Within PBE, Sb on the Ge site (next to 1 C) in trigonal Ge2SiC (P3m1) (1/18 substitution) is found to have a unit cell dimension a of 3.621 Å, a lattice parameter c of 6.113 Å, an average distance from the impurity site to its closest neighbour of 2.194 Å and a ΔV_atom/V_atom of 1.861 %.
Within r2SCAN, β-brass (ZnCu) (Pm-3m) is found to have a unit cell dimension a of 2.923 Å. As measured, ZnCu (Pm-3m) has a = 2.945 Å (CsCl type).